{"formula": "Ag3Pt2", "case": "(110) film, thickness ≈ 9 Å, indexed as {210} in the underlying cubic cell, Au substituted for the outermost Ag", "xc": "rev-vdW-DF2", "density of states within about 0.2 eV of the Fermi energy [states/eV per atom]": 0.593}
{"formula": "ZnAg2Cl4", "sg": "I-4, no. 82", "case": "Se incorporated on the Cl sublattice (Se(Cl)), with 12.5% selenium", "xc": "r²SCAN+D3(BJ)", "remark": "doubtful: the cells may differ in a second way, such as a distortion that only some of them made, so their differences needn't come from the stated change", "maximum site-projected spin moment [μ_B]": 0.440}
{"formula": "ZnSr4", "sg": "I4/mmm, no. 139", "case": "Li incorporated on the Zn sublattice (Li(Zn)), 1 out of 5", "xc": "r²SCAN+SOC", "density of states within about 0.4 eV of the Fermi energy [states/eV per atom]": 1.063}
{"formula": "InRu4Nb3", "sg": "R-3m, no. 166", "case": "Cu incorporated on the Ru sublattice (Cu(Ru)) (next to 1 In, 7 Nb and 6 Ru), 1 out of 16", "xc": "optB88-vdW", "density of states within about 0.4 eV of the Fermi energy [states/eV per atom]": 0.763}
{"formula": "GeO", "sg": "Pca21, no. 29", "case": "H incorporated on the O sublattice (H(O)), 1 out of 16", "xc": "LC-ωPBE", "remark": "doubtful", "computed maximum gap around the Fermi energy [eV]": 5.610}
{"formula": "Al5Cr2Hf", "sg": "C2/m, no. 12", "case": "Ti incorporated on the Hf sublattice (Ti(Hf)), 1 out of 4", "xc": "DFT-HSE06", "density of states within about 0.4 eV of the Fermi energy [states/eV per atom]": 0.248, "spin polarisation in the vicinity of the Fermi level [%]": -7.51, "total magnetization of the cell [μ_B]": 29.12, "maximum site-projected spin moment [μ_B]": 3.654}
{"formula": "Co3FeSc4", "sg": "I4/mmm, no. 139", "xc": "DFT-PBEsol", "lowest zone-centre optic mode frequency (negative when imaginary) [cm^-1]": 143.7}
{"formula": "Cr3Mo2Ta3N4", "sg": "P4mm, no. 99", "case": "neutral vacancy on the Ta sublattice (V(Ta)) (site 3 of 3), 48-atom cell, chemical potentials of the pure elements", "xc": "MS-B86bl", "remark": "doubtful: it includes the strain energy of another functional's geometry", "formation energy [eV]": 3.24}
{"formula": "ScRu2Ge2", "sg": "I4/mmm", "case": "Ga substituting for Ge, 10% Ga", "xc": "DFT-PBEsol", "density of states within about 0.4 eV of the Fermi energy [states/eV per atom]": 0.624}
{"formula": "RhIrMg4Ge2", "sg": "P-6m2, no. 187", "xc": "r²SCAN+SOC", "density of states within about 0.2 eV of the Fermi energy [states/eV per atom]": 0.284}
{"formula": "Sn4Ge2S3Te3", "sg": "Pm, no. 6", "xc": "BLYP", "computed maximum gap around the Fermi energy [eV]": 0.402, "computed energy separation between the highest filled and lowest empty states [eV]": 0.402}
{"formula": "ordered ZnS0.5Se0.5", "sg": "Cm, no. 8", "case": "Cl incorporated on the S sublattice (Cl(S)) (site 1 of 3), 1 out of 9", "xc": "DFT-r2SCAN", "remark": "doubtful", "energy of substitution [eV]": 1.80}